## tetragonal NOClF4 (space group #108), P = 3 GPa
HSE06+D3 results
mean atomic volume: 12.9 Å^3/atom

## trigonal In3Na3SeS5 (space group #157)
DFT (PBEsol) results
mean atomic volume: 21.4 Å^3/atom

## Mg2ZrN2 (space group P-3m1), -1% uniaxial strain along [0001]
r2SCAN meta-GGA results
mean atomic volume: 13.6 Å^3/atom

## monoclinic VCa2AsO7 (space group #8), +0.5% uniaxial strain parallel to [100]
r2SCAN meta-GGA results
mean atomic volume: 14.6 Å^3/atom

## tetragonal FeNb5 (space group #123)
r2SCAN meta-GGA results
mean atomic volume: 17.0 Å^3/atom

## orthorhombic TiSiC2 (space group #26)
r2SCAN meta-GGA results
mean atomic volume: 11.5 Å^3/atom

## orthorhombic Co2Fe3Zr (space group #44)
r2SCAN meta-GGA results
mean atomic volume: 13.2 Å^3/atom

## Sr2YInAg2Se6 (space group Cm)
SevenNet-l3i5 (machine-learned potential) results
mean atomic volume: 26.3 Å^3/atom

## cubic InCuAgSc (space group #216), +1% isotropic strain within the (001) plane
HSE06 hybrid DFT results
mean atomic volume: 18.1 Å^3/atom

## tetragonal PbCs2Cl5Br (space group #107)
r2SCAN meta-GGA results
mean atomic volume: 33.6 Å^3/atom

## orthorhombic Al3Ni6Ti2Ta (space group #71)
EAM (force field) results
mean atomic volume: 13.9 Å^3/atom

## tetragonal Al4PNSb2 (space group #115)
r2SCAN meta-GGA results
mean atomic volume: 21.0 Å^3/atom